Calculated properties

When a Xe atom (no bond to the surface) of reacted XeF2 (split into Xe (with no bond to the surface) and 2 × F (on Zr)) on hydroxylated monoclinic ZrO₂ (1̄11) facet with 4.5 μ-OH groups per nm² (coverage 0.75 per nm²) is calculated with HSE06 ΔSCF on r²SCAN+rVV10 geometries (remark: its lab check passed, but had no case like this; other products may be lower), the core-level Xe 3d5/2 binding energy (from the vacuum level of the adsorbate-free surface, calibrated to one measured line) is 675.07 eV.